SrMgCu2Ag2 (space group P-3m1), on the lattice of SrMgCu2Zn2 by r2SCAN+SOC -> average DOS within approximately ±0.2 eV of the Fermi level 0.357 states/eV per atom
Sb1 Sc2 Te1 (space group R3m) by DFT (PBEsol) -> bulk modulus B0 69 GPa
rhombohedral BiFeO3 (space group R3c) by DFT-LDA -> magnetization M 0.00 μ_B/atom; vs experiment: BiFeO3 (perovskite): saturation moment per atom = 0.01 μB (in a saturating field, 5 K, weak ferromagnetism of canted antiferromagnet, epitaxial film, SQUID magnetometry)
Br6 Li2 Mo1 (space group R3̄) by PBEsol+SOC -> magnetization M 0.22 μ_B/atom